Simulation summary

We ran DFT-r2SCAN on Sr₃Pd₄P₄ (Immm) and found that its ΔE_f is -1.01 eV/atom.

We ran DFT-HSE06 on Ag2HgSiTe4 (I-4) (carriers: holes) and found that its HSE06 hole effective mass along the lightest direction is 0.47 m0, its HSE06-calculated hole mass m_h along the highest-mass direction is 0.55 m0, its assured hole density-of-states effective mass (HSE06) is 0.82 m0, its HSE06 hole complexity factor is 2.0, its assured valence-band Fermi surface complexity factor N_v*K* from HSE06 is 2.0 and its HSE06 minimum direct VB1–VB2 splitting near the VBM is 0.00 eV.

We ran r²SCAN+rVV10 on a ZrV₂C(041) slab (Cmmm) and found that its work function Φ is 3.48 eV.

We ran r²SCAN+rVV10 on Pt2Al3 (P-3m1) and found that its cell volume per atom is 15.8 Å^3/atom.